{"compound": "zirconium(IV) silicate (ZrSiO4)", "space_group": "I41/amd, No. 141", "system": "P_Si–P_Si center, charge 0, Cs symmetry", "method": "PBEsol at r²SCAN's lattice", "remark": "the structure may be metastable in r2SCAN", "mean P–O distance over 4 neighbors of the defect P with the shorter nearest-O distance [Å]": 1.551, "average P–O bond length (3 bonds) for the defect P atom farther from its nearest O [Å]": 1.591}